DFT results

crystal  symmetry  case  theory  remark  result
CdHgSTe  R3m  biaxial ε_∥ = +2%, (0001) plane  DFT (r2SCAN)  -  lowest ω_opt(Γ) (< 0 if imaginary) 19.43 cm-1
VPd5Si  P4/mmm  -  DFT (r2SCAN)  -  incompressibility 182 GPa
HfZr2Pt4As4  I-42m  -  hybrid DFT (HSE06)  -  atomic volume 20.5 Å^3/atom
Cr4TaTi  F-43m  -  WC  doubtful: it includes the strain energy of another functional's geometry  enthalpy of formation -0.13 eV atom⁻¹
In5Pd8Ni  Amm2  -  DFT (PBEsol)  -  atomic volume 16.1 Å^3/atom
B2 AlRh  Pm-3m  biaxial ε_∥ = +1%, (110) plane  DFT (r2SCAN)  -  atomic volume 13.4 Å^3/atom
ordered Zr0.5Hf0.5N  P3m1  -  DFT (r2SCAN)  -  atomic volume 11.8 Å^3/atom
AuS2Cl  C2221  +1% uniaxial strain along [100]  r2SCAN+D3(BJ)  doubtful: two programs disagree under rev-vdW-DF2  electron effective mass m* 0.82 m0
Ni2AgRu4  Imm2  -  DFT (r2SCAN)  -  D(E) averaged from about 0.2 eV below to about 0.2 eV above E_F 0.971 states/eV per atom
Al3PAs2  I-4m2  -  DFT (PBEsol)  without LO-TO splitting  top zone-centre optical mode 423 cm-1
Li3Ag5  P4/mmm  biaxial ε_∥ = +1%, (110) plane  WC  -  D(E) averaged from about 0.2 eV below to about 0.2 eV above E_F 0.341 states/eV per atom
Pt2TiHfS8  P2/m  -  rev-vdW-DF2  -  atomic volume 19.7 Å^3/atom